Calculated properties

Q: What does PBEsol on rescaled r2SCAN geometries give for C at a vacancy trap on the O sublattice of iridium oxide IrO2 (P42/mnm) (C next to 3 Ir and 1 O, including the vacancy's formation, C taken from CH4 with release of H2, removed O referred to the pure element) (remark: not checked against measurements)?
A: The solution energy (without zero-point energy) is 4.26 eV and the solution energy (with zero-point energy from r2SCAN) is 3.75 eV.

Q: What does DD-PBE0 on r2SCAN geometries give for interstitial Mo in amorphous GeS2 (Fermi level at mid-gap) (remark: not checked against measurements; a learned potential made the glass; no lower charge was tried; the guest binds to a flaw of the glass in some cells)?
A: The most stable charge state is 0.00 e.

Q: What does HSE06 hybrid DFT give for the P–P complex (P_{Si}–P_{Si}) in zircon-type HfSiO4 (charge +1, spin 1/2, about C1 symmetry, nucleus: O with 1 P at 1.60 Å and 2 Hf at 2.23 to 2.29 Å, 1.6 Å from the atom with the most spin) (remark: this charge is never the stable one)?
A: The net p spin on the atom (in its PAW sphere) is 0.017 electrons.

Q: What does r2SCAN+rVV10 give for the band of the O-H stretch of hydrogen-bonded OH bonded to Si (the lower in wavenumber of 2 such; one mode per cell) at the reacting site after the step O-H* + O-Hf(OH)3* → (O)2Hf(OH)2* + H2O (earlier: HfCl4 binds at O-H and loses Cl as HCl, then H2O replaces the grafted group's Cl with OH, releasing HCl (three times)) on amorphous SiO2 with 4.1 OH per nm² (1.5 nm² cell) (remark: such values missed their lab check in r2SCAN+rVV10; one small patch, and a learned potential made the glass; the product may have lower forms; rough for a hydrogen-bonded group)?
A: The anharmonic wavenumber (Morse estimate) is 2959 cm-1.

Q: What does rev-vdW-DF2 give for the reaction WOF4* + Si* → WOF3* + SiF* on Si-terminated tetragonal WSi2(112) precovered with 12.9 O per nm² (1.24 nm² cell) (remark: this method missed its lab check on clean surfaces' barriers; the surface itself rearranges; the layer rearranges into a higher form than its reference, and a lower one may exist; the barrier may be too high, as the path starts above the reactants' lowest state; may include a further rebuilding of the surface)?
A: The reverse activation barrier from the separately adsorbed products is 2.96 eV.

Task: estimate the DD-PBE0 on HSE06 geometries result for a Re-for-Si substitution (Re_{Si}) in zincblende Si0.5Ge0.5 (an ordered alloy, charge 0, spin 1/2, about D2d symmetry, nucleus: Re with 4 Ge at 2.42 to 2.43 Å, part of the defect and with the most spin) (remark: transition-metal guests' couplings missed their lab check; the orbital term is left out, and may be large).
Answer: axial ¹⁸⁷Re hyperfine coupling b (A∥ = a + 2b) -156 MHz

Task: estimate the optB88-vdW//rev-vdW-DF2 result for N2O(ad) → NO(ad) + N(ad) on Cp/Mo(110) (Cp precoverage 2.3 × 10¹⁴ cm⁻²) (1.75 nm² cell) (remark: the same calculation in rev-vdW-DF2 missed its lab check on clean surfaces' barriers).
Answer: reverse activation barrier from the separately adsorbed products 2.42 eV and energy of the transition state relative to the gas-phase reactant -2.90 eV

Task: estimate the r2SCAN ΔSCF on r2SCAN+rVV10 geometries result for a surface Ir atom (bonded to 9 Ir, and to O of the adsorbate; 0.1 Å above the adsorbate-free surface's top heavy atom; one of 3 alike) beside the adsorbed product of the step OH* → O* + H* (earlier: OH is adsorbed alone) on clean Ir(111) (coverage 0.98 per nm²) (remark: the product may have lower forms).
Answer: core-level Ir 4f7/2 binding energy (from the Fermi level, calibrated to one measured line) 60.58 eV, core-level Ir 4f7/2 binding-energy shift (relative to the substrate's own line) -0.23 eV, initial-state part of the Ir 4f7/2 shift (relative to the substrate's own line) -0.24 eV and final-state (screening) part of the Ir 4f7/2 shift (relative to the substrate's own line) 0.01 eV

Task: estimate the DFT (PBEsol) result for the band of the scissor of CH2 bonded to C and O (3 modes per cell) at the reacting site after the step O-H* + Si(OEt)4 → O-Si(OEt)3* + EtOH on a-InGaZnO4 terminated by OH at an areal density of 6.9 nm⁻² (1.2 nm² cell) (remark: not checked against measurements; one small patch, and a learned potential made the glass; the product may have lower forms; rough, from few k-points).
Answer: infrared intensity (per cell, summed over both in-plane directions) 16 km/mol

Q: What does r2SCAN+rVV10 give for the band of the bend of CH bonded to two C and Co (mixed with the C-C stretch of CH bonded to two C and Co; the highest in wavenumber of 6 such; 2 modes per cell) at the reacting site after the step CoCp(CO)2 → Co(C5H5)(CO)* + CO* on clean Rh(111) (1.0 nm² cell) (remark: such values missed their lab check in r2SCAN+rVV10; the product may have lower forms)?
A: The harmonic wavenumber (intensity-weighted mean) is 1438 cm-1 and the harmonic wavenumber with D in place of H is 1322 cm-1.

Q: What does RPBE give for grain-boundary diffusion of interstitial F along the Σ3 (111)[1-10] STGB of CsCl-type RhAl (remark: not checked against measurements)?
A: The migration barrier (along [1-10]) is 0.95 eV, the migration barrier (along [11-2]) is 0.95 eV, the migration barrier in the easiest direction minus the bulk's is 0.41 eV and the migration barrier in the easiest direction minus the bulk's, plus the segregation energy is -1.45 eV.

Task: estimate the TASK result for V_O + H near the interface of a-HfO2 on a-Al2O3 (0.1 Å into the amorphous Al2O3 from interface 1) (remark: one site in one model; a metastable level in HSE06; the same calculation in HSE06 missed its lab check).
Answer: transition level above valence band of amorphous HfO2 (+1/0) 4.27 eV and transition level above valence band of amorphous HfO2 (0/-1) 4.45 eV

Task: estimate the transition-state theory with Eckart tunneling on PW6B95-D3(BJ)//ωB97X-D3(BJ) result for the homogeneous gas reaction in which InHF2 and SiH4 swap ligands to yield InH2F and SiH3F (remark: not checked against measurements; overstated, as the saddle lies below the reactants).
Answer: log10 of the rate constant in cm³ molecule⁻¹ s⁻¹ (100 °C, high-pressure limit) -13.2, log10 of the rate constant in cm³ molecule⁻¹ s⁻¹ (200 °C, high-pressure limit) -13.2, log10 of the rate constant in cm³ molecule⁻¹ s⁻¹ (300 °C, high-pressure limit) -13.1 and log10 of the rate constant in cm³ molecule⁻¹ s⁻¹ (400 °C, high-pressure limit) -13.0

Task: estimate the r2SCAN meta-GGA result for an In atom (bonded to 6 O; 2.90 Å from the defect) at an O vacancy holding two H (charge +2; as one H on metal and a hydroxyl; the missing O was bonded to 2 In and 2 Zn; nearest metals Zn at 1.9 Å, In at 2.2 Å, In at 2.5 Å, Zn at 2.6 Å and Ga at 3.3 Å) in amorphous indium gallium zinc oxide with an atomic ratio of In:Ga:Zn = 1:1:2 (remark: such values missed their lab check, which had only other elements; a learned potential made the glass).
Answer: quadrupole coupling C_Q of ¹¹⁵In 227 MHz and field-gradient asymmetry η 0.40

Q: What does B3LYP-D4/C-PCM give for the first intermediate in the aqueous cleavage of the Si-N bond of Si(NH2)F2-N(SiH3)2 (a cluster model of silicon nitride) by HO2⁻ (keeping its O-O bond) (3 further explicit waters, etchant at 1 mol/L, associative path; at this point: adduct)?
A: The Si-N distance (bond to the leaving group) is 1.760 Å, the Si-O distance (new bond) is 1.736 Å and the angle between the new bond and the bond to the leaving group is 117 degrees.

Task: estimate the B3LYP-D4/C-PCM result for the second transition state in the aqueous cleavage of the Ge-O bond of Ge(OH)3-OGe(OH)3 (a cluster model of GeO2) by H3PO4 (6 further explicit waters, etchant at 1 mol/L, associative path; at this point: H transfer).
Answer: Ge-O distance (bond to the leaving group) 1.958 Å and magnitude of the imaginary frequency 644 cm-1